r²SCAN molecular dynamics predicts that the recoil ejection of F from the surface of initially adsorbate-free Al(110) slab with F added at an areal density of 8.9 nm⁻² (kick along the outward normal to the F atom, which has 1 F-Al bond to the surface and is outermost, 0.90 nm² cell at 0 K, one trajectory after a recoil of 8.492 eV) has a force pulling the F back (at 6.02 fs) of 4.42 eV/Å, a force pulling the F back (at 13.06 fs) of 3.83 eV/Å, a force pulling the F back (at 20.13 fs) of 3.01 eV/Å, a force pulling the F back (at 30.59 fs) of 1.58 eV/Å, a force pulling the F back (at 43.24 fs) of 0.75 eV/Å and a force pulling the F back (at 57.59 fs) of 0.26 eV/Å.

r²SCAN molecular dynamics gives the recoil ejection of F from the surface of reconstruction of clean monoclinic HfO2(001) in which 2 F were then put in place of O at 8.5 per nm² (kick along the outward normal to the F atom, which has 3 F-Hf bonds to the surface and lies 2.54 Å below the highest atom, 1.06 nm² cell at 0 K, one trajectory after a recoil of 16.88 eV) a force pulling the F back (at 4.15 fs) of 2.36 eV/Å, a force pulling the F back (at 8.45 fs) of 6.20 eV/Å, a force pulling the F back (at 12.41 fs) of 10.36 eV/Å, a force pulling the F back (at 18.17 fs) of 6.46 eV/Å, a force pulling the F back (at 26.01 fs) of 2.62 eV/Å and a force pulling the F back (at 34.91 fs) of 1.91 eV/Å.